Computed values

compound; case; functional; remark; apparent reaction barrier measured from the isolated neutral site and gaseous NH3 [eV]
regular network In-O bond near the interface of a-InGaZnO4 with an a-Al2O3 overlayer; 2.0 Å into the amorphous InGaZnO4 from interface 1, total charge 0, reaction: In-O + NH3 → In-NH2 + H-O; HISS; "one path at one site in one model; the bonds that change differ from those named; an end point may not be fully relaxed; more than one step, with one saddle converged; not checked against measurements"; 1.13